With r2SCAN+rVV10, we obtain for manganese on the niobium site in barium lanthanum niobium oxide (Ba2LaNbO6) (C2/m, No. 12) (on 1 of 4 sublattice sites) a total magnetic moment per cell of 2 μB and a largest on-site spin moment of 2.205 μB.

Calculations on nitrogen on the oxygen site in ordered Mg0.75Zn0.25O (P-43m, No. 215) (on 1 of 16 sublattice sites) with PBEsol+SOC yield a total magnetic moment per cell of 0.999 μB, a largest on-site spin moment of 0.474 μB and a largest orbital moment magnitude on any atom of 0.049 μB.

Calculations on Re substituting for Si in orthorhombic SiSe2 (Ibam) (1 in 16) with r2SCAN+D3(BJ) yield a total magnetic moment per cell of 1 μB and a largest on-site spin moment of 0.573 μB.

Calculations on a neutral oxygen monovacancy in MoOBr4 (I4, No. 79) (30 atoms per supercell) with DFT-LDA (remark: doubtful: the run may have ended in a false, metastable or unconverged electronic or spin state) yield a total magnetic moment per cell of 0.000 μB and a largest on-site spin moment of 0.002 μB.

With r2SCAN+rVV10, we obtain for manganese on the magnesium site in geikielite (magnesium titanium trioxide) (on 1 of 8 sublattice sites) a total magnetic moment per cell of 5 μB and a largest on-site spin moment of 4.193 μB.

With r²SCAN, we obtain for a neutral Ga vacancy (4-fold site) in ZnGa2O4 (Imma) (28-atom cell) a total magnetic moment per cell of 3 μB and a largest on-site spin moment of 0.564 μB.

Calculations on molybdenum on the magnesium site in β-NaFeO2-type magnesium silicon nitride (on 1 of 8 sublattice sites) with LDA+U yield a total magnetic moment per cell of 2 μB and a largest on-site spin moment of 1.446 μB.

Calculations on nitrogen on the selenium site (next to 1 Pt and 2 Sn) in vanadium tin platinum selenide (VSn2PtSe8) (P2/m, No. 10) (on 1 of 16 sublattice sites) with HSE06+D3(BJ) (remark: doubtful: the run may have ended in a false, metastable or unconverged electronic or spin state) yield a total magnetic moment per cell of 1.514 μB.

With PBEsol+U, we obtain for a neutral thallium monovacancy in lithium thallium iron fluoride (LiTl2FeF6) (Fm-3m, No. 225) (40 atoms per supercell) (remark: doubtful: the moment doesn't fit the electron count, so bands are partly filled on this k-mesh) a total magnetic moment per cell of 19.6 μB and a largest on-site spin moment of 4.242 μB.

With r2SCAN+rVV10+SOC, we obtain for tungsten on the bismuth site (next to 3 S) in sulphotsumoite (Bi3Te2S) (x_W = 16.7%) (remark: doubtful: the moment doesn't fit the electron count, so bands are partly filled on this k-mesh) a total magnetic moment per cell of 2.83 μB, a largest on-site spin moment of 2.183 μB and a largest orbital moment magnitude on any atom of 0.173 μB.

Calculations on arsenic on the carbon site (site 2 of 2) in K2HN3C3O3 (Cmcm, No. 63) (on 1 of 6 sublattice sites) with GGA-PBEsol yield a total magnetic moment per cell of 1 μB and a largest on-site spin moment of 0.184 μB.

With r²SCAN, we obtain for iodine on the selenium site in rubidium chromium selenide (RbCrSe2) (P-3m1, No. 164) (on 1 of 18 sublattice sites) a total magnetic moment per cell of 28 μB and a largest on-site spin moment of 3.438 μB.